Computed values

[HSE06] triclinic SnAg2BaTeS2Se (P1) (remark: doubtful: it includes the strain energy of another functional's geometry): energy of mixing ΔE_mix (reference states: BaAg2SnS3Se and BaAg2SnTe3Se, both in space group P1) = 21.68 meV per atom
[SCAN0] BaAg2SnTe2SSe (P1) (remark: doubtful: it includes the strain energy of another functional's geometry): energy of mixing ΔE_mix (reference states: BaAg2SnS3Se and BaAg2SnTe3Se, both in space group P1) = 12.77 meV per atom